We ran DFT-PBEsol on rhombohedral MnRu₃Si₄ (R3, #146) and found that its computed energy gap is 0.00 eV.
When rhombohedral Cd₂TeSe (R3m, #160) is calculated with r2SCAN+rVV10, the density is 5.70 g cm⁻³, the energy relative to competing phases is 19 meV/atom and the E_coh per atom is 2.57 eV/atom.
We ran DFT-r2SCAN on monoclinic HfWN₃ (C2/m, #12) (nonmagnetic calculation) and found that its density is 10.67 g cm⁻³ and its E_coh per atom is 6.77 eV/atom.
We ran DFT-r2SCAN on monoclinic SrMnN₂ (P2₁, #4) and found that its formation energy per atom is -0.72 eV/atom.
We ran r2SCAN+rVV10 on SiCO4 (Pmn21) and found that its computed energy gap is 5.96 eV.
We ran DFT-r2SCAN on tetragonal Li₂InAlGe₂ (P4̄m2, #115) and found that its rigidity modulus is 48.9 GPa and its Young's modulus E is 114 GPa.
When tetragonal Ti₂TcO₆ (P4̄2₁m, #113) is calculated with r2SCAN+U, the B_0 is 239 GPa.
When the (010) surface of orthorhombic Mn₅Co₂Al (Pmn2₁, #31) is calculated with DFT-r2SCAN, the work function is 4.38 eV.